wurtzite GaN, iron atom occupying a gallium lattice site next to a zinc atom occupying a gallium lattice site, charge -1, spin 5/2, about Cs symmetry, nucleus: Fe with 4 N at 1.92 to 1.98 Å, part of the defect and with the most spin
functional: r²SCAN on HSE06 geometries
net spin on the atom (in its Voronoi cell): 3.979 electrons

InN(0001) with co-adsorbed H on surrounding sites, reaction CH3* + H* → CH4(g) (recombinative desorption) at two neighbouring top atoms (In-CH3 and In-H), 3/4 ML H, 1.30 nm² supercell
functional: r²SCAN+rVV10
Bader charge of the reacting H atom at the transition state: -0.03 e
Bader charge of the reacting C atom at the transition state: -0.39 e

wurtzite AlN (P63mc), B on Al's site next to Hf on Al's site, in its lowest form at each charge
functional: HSE06
remark: not checked against measurements
relaxation volume (charge +1, Fermi level at the valence band top): -2.6 Å³
relaxation volume (charge +1, Fermi level at the conduction band bottom): 4.4 Å³
slope of the formation energy with tensile biaxial strain in the (001) plane (charge +1, Fermi level at the valence band top): 94 meV/%
slope of the formation energy with tensile strain under uniaxial stress along [100] (charge +1, Fermi level at the valence band top, minimum over orientations): 21 meV/%
slope of the formation energy with tensile strain under uniaxial stress along [100] (charge +1, Fermi level at the valence band top, maximum over orientations): 41 meV/%

decomposition of adsorbed CHNH2 to adsorbed NH2 and adsorbed CH on Al/Ru-terminated RuAl(110)
functional: harmonic transition-state theory on RPBE//rev-vdW-DF2
log10 of the forward rate constant in s⁻¹ (200 °C): 9.4
log10 of the forward rate constant in s⁻¹ (300 °C): 10.1
log10 of the forward rate constant in s⁻¹ (400 °C): 10.7
log10 of the backward rate constant in s⁻¹ (300 °C, per site at unit coverages): 3.6

stibnite (Sb2S3), carbon atom occupying a sulfur lattice site, 4c site, 3-fold coordinated by antimony, average site–Sb distance 2.72 Å
functional: HSE06
remark: a further charge may be stable
highest stable charge: 6 e
lowest stable charge: -2 e

the aqueous cleavage of the Si-O bond of SiF3-OSi(OH)3 (a cluster model of SiO2) by acetic acid, 3 further explicit waters, etchant at 1 mol/L, associative path
functional: ωB97M-V/SMD//B3LYP-D4
remark: this method missed its lab check
gas-phase electronic part of the Gibbs energy barrier at 25 °C: 13.8 kJ/mol
continuum solvation part of the Gibbs energy barrier at 25 °C: -33.8 kJ/mol
zero-point part of the Gibbs energy barrier at 25 °C: 7.2 kJ/mol
thermal enthalpy part of the Gibbs energy barrier at 25 °C: -4.4 kJ/mol
entropic (-TΔS) part of the Gibbs energy barrier at 25 °C: 66.0 kJ/mol

the reaction CF3C(O)O* → CF2C(O)O* + F* on Rh(100)
functional: optB88-vdW//rev-vdW-DF2
remark: not checked against measurements
reaction energy (each species adsorbed separately): -0.25 eV

Al(111) (clean surface), ordered monolayer of the carboxylic acid C7H6O2 (R-COOH → RCOO* + ½ H2, R = phenyl), molecular coverage 4.15 nm⁻², 2 per periodic cell
functional: r²SCAN+rVV10 on rev-vdW-DF2 geometries
remark: this kind of calculation missed its lab check; such changes were mostly too negative; a thicker slab binds a little more weakly
change in work function on coating: -1.74 eV

HfO2 (Pca21, orthorhombic), fluorine atom occupying an oxygen lattice site next to a silicon atom occupying a hafnium lattice site, charge 0, spin 1/2, on the O site with 3 Hf at a mean 2.10 Å, about C1 symmetry, nucleus: O with 1 Si at 1.72 Å and 3 Hf at 2.27 to 2.33 Å, 1.72 Å from the atom with the most spin
functional: r²SCAN on HSE06 geometries
remark: this charge is never the stable one; the electron may be partly the host's own; in a test radical the isotropic part was over 25% off the all-electron value
isotropic ¹⁷O hyperfine coupling a: -59.1 MHz
axial ¹⁷O hyperfine coupling b (A∥ = a + 2b): -7.84 MHz

bare tetragonal SrTiO3(001), SrO-ended, ordered monolayer of the sulfonic acid C4H10O3S (R-SO3H → RSO3* + H*, R = butyl, H* on a surface anion), molecular coverage 3.3 nm⁻², 1 per periodic cell
functional: BEEF-vdW on rev-vdW-DF2 geometries
remark: this kind of calculation missed its lab check; such changes were mostly too negative
change in work function on coating (the step in the vacuum level, with no band bending): 1.22 eV

OH-terminated α-Al2O3(0001) with 15.3 bridging OH nm⁻², band of the O-H stretch of hydrogen-bonded OH bonded to two Al (one mode per cell) at the reacting site after the step O-H* + Ru(EtCp)2 → O-Ru(EtCp)* + EtCpH, lateral cell size 1.4 nm²
functional: r²SCAN+rVV10
remark: such values missed their lab check in r2SCAN+rVV10; the product may have lower forms
harmonic wavenumber: 3751 cm-1
harmonic wavenumber with D in place of H: 2729 cm-1

Mo(CH2CHCH2)Cp(CO)2 adsorbed on Mo(321) precovered with 10.8 NH per nm², simulation cell of 1.67 nm² in the surface plane
functional: rev-vdW-DF2
remark: an adsorbed state may be short-lived; it may split as it lands
longest Mo-C bond length within the adsorbate: 2.40 Å
longest C-C bond length within the adsorbate: 1.43 Å
C-O bond length within the adsorbate: 1.17 Å

Ta-site B in amorphous Ta39Al14N47, site average
functional: PBEsol on r²SCAN geometries
remark: not checked against measurements; a learned potential made the glass; only 1 site gave a value; sites were chosen for an easy hop of the host's atom
binding energy to a neighbouring Ta vacancy (positive if they attract): -0.52 eV
activation energy of the vacancy hop relative to Ta's own (barrier difference less binding): 0.11 eV

PF3-precovered Ir(111) (2.9 PF3 per nm²) with adsorbed (CH3)2NNH2, simulation cell of 1.03 nm² in the surface plane
functional: RPBE//rev-vdW-DF2
remark: the same calculation in rev-vdW-DF2 missed its lab check on clean surfaces
adsorption energy (negative if bound): -0.39 eV
change in adsorption energy from the clean surface (positive if weaker): 0.08 eV

TiN (Fm-3m, cubic), substrate-free layer, 1.06 nm thick, parallel to the (100) plane, 5-atomic-layer slab, ordered N adsorption on the top side at a coverage of 5.6 × 10¹⁴ atoms/cm², conduction along [001] at 300 K
functional: RPBE on rescaled r²SCAN geometries
remark: not checked against measurements
ballistic conductance per width: 13.4 G₀/nm
ballistic conductance per cross-sectional area: 0.970 ×10¹⁵ S/m²
ratio to the bulk's ballistic conductance per area: 0.883
ratio to the bulk's conductivity (at the same constant relaxation time): 0.722
ratio to the clean film's ballistic conductance (along the same crystal direction): 0.836

short-circuited Zr(0001)/wurtzite Al0.75Y0.25N(0001)/Zr(0001) capacitor, 8 cation planes thick, ordered alloy with zigzag chains of the rarer cation, hcp Zr strained to fit the film, single domain, at the interface that the polarization points away from
functional: r²SCAN+rVV10
remark: not checked against measurements; an interface reacted
distance from the film's outermost cations to the electrode's first plane: 2.28 Å
buckling of the electrode's first plane: 0.10 Å
Bader charge of the nearer half of the electrode: 16.52 e/nm²
mean Bader charge of the film's outermost N: -2.10 e
greatest height of the film's N beyond its outermost cations: 3.56 Å